Simulation summary

HSE06 gives Mn$_2$Mg$_2$SeTe$_3$ (space group P$\bar{4}$m2, no. 115) (remark: not the ground state) a calculated electronic band gap of 2.19 eV.
r²SCAN-L gives Y$_2$LaC$_3$O$_9$F$_3$ (space group Amm2, no. 38) (remark: doubtful) a directionally averaged hole effective mass (harmonic mean) of 2.506 m0.
rev-vdW-DF2 predicts that Ge$_2$Sb$_2$Se$_5$ (space group R3m, no. 160) has a mean atomic volume of 26.6 Å³ per atom.
HSE06 predicts that Sn$_4$Fe$_2$RuIrSr$_2$ (space group C222, no. 21) (lattice parameters set to Sr$_2$IrRuFe$_2$Ge$_4$ values) has a DOS within ~0.2 eV of E$_F$ of 0.331 states/eV per atom, a spin polarization P close to the Fermi level of 20.40 % and a highest spin moment of any atom of 3.094 Bohr magnetons.
HSE06 predicts that Sn$_2$YAg (space group P4/mmm, no. 123) (lattice parameters set to MgYSn$_2$ values) (remark: without LO-TO splitting) has an ω$_{max}$(Γ) of 177 cm^-1.
PBEsol predicts that Pb3GeO8 (space group P-4m2) has a mean atomic volume of 14.8 Å³ per atom.
r2SCAN gives La$_2$MgBaO$_5$ (space group Immm, no. 71) a mean atomic volume of 15.6 Å³ per atom.
LDA gives GaAl3BSb5 (space group R3m) a DOS within ~0.2 eV of E$_F$ of 0.032 states/eV per atom.
HSE06 gives NbW2Mo3 (space group Amm2) a formation enthalpy of -0.04 eV/atom.
HSE06 predicts that TiCu$_3$ (space group Fm$\bar{3}$m, no. 225) has a formation enthalpy of 0.01 eV/atom.
MS-B86bl gives WNbS$_3$Te (space group P3m1, no. 156) a calculated electronic band gap of 0.00 eV.
LDA gives LiC$_2$N$_3$ (space group Cmcm, no. 63) a mean atomic volume of 10.3 Å³ per atom.